{"formula": "the reaction CH3C(CH)OH* → CH2C(CH)OH* + H* on Ru(10-15)", "xc": "harmonic transition-state theory on optB88-vdW//rev-vdW-DF2", "remark": "the same calculation in rev-vdW-DF2 missed its lab check on barriers", "log10 of the forward rate coefficient in s⁻¹ at 200 °C": 7.0, "log10 of the forward rate coefficient in s⁻¹ at 300 °C": 8.0, "log10 of the forward rate coefficient in s⁻¹ at 400 °C": 8.7, "base-10 logarithm of the per-site reverse rate constant in s⁻¹ at 300 °C and unit coverages": 5.0}
{"formula": "dissociation of adsorbed AlI3 into adsorbed AlI2 and I on Mo(111)", "xc": "harmonic transition-state theory on optB88-vdW//rev-vdW-DF2", "remark": "the same calculation in rev-vdW-DF2 missed its lab check on barriers; it probably has a faster way to split", "log10 of the forward rate coefficient in s⁻¹ at 200 °C": 11.7, "log10 of the forward rate coefficient in s⁻¹ at 300 °C": 11.8, "log10 of the forward rate coefficient in s⁻¹ at 400 °C": 11.9, "base-10 logarithm of the per-site reverse rate constant in s⁻¹ at 300 °C and unit coverages": 6.4, "log10 of the fraction of gas-phase collisions with the surface that lead to reaction at 300 °C": 0.0}
{"formula": "dissociation of adsorbed CF4 into adsorbed CF3 and F on Ir(111)", "xc": "harmonic transition-state theory on RPBE//rev-vdW-DF2", "log10 of the forward rate coefficient in s⁻¹ at 200 °C": -9.8, "log10 of the forward rate coefficient in s⁻¹ at 300 °C": -5.8, "log10 of the forward rate coefficient in s⁻¹ at 400 °C": -3.0, "base-10 logarithm of the per-site reverse rate constant in s⁻¹ at 300 °C and unit coverages": -2.8, "log10 of the fraction of gas-phase collisions with the surface that lead to reaction at 300 °C": -21.5}
{"formula": "dissociation of adsorbed BBB into adsorbed B2 and B on Rh(111)", "xc": "harmonic transition-state theory on RPBE//rev-vdW-DF2", "log10 of the forward rate coefficient in s⁻¹ at 200 °C": 6.6, "log10 of the forward rate coefficient in s⁻¹ at 300 °C": 7.7, "log10 of the forward rate coefficient in s⁻¹ at 400 °C": 8.5, "base-10 logarithm of the per-site reverse rate constant in s⁻¹ at 300 °C and unit coverages": 8.9}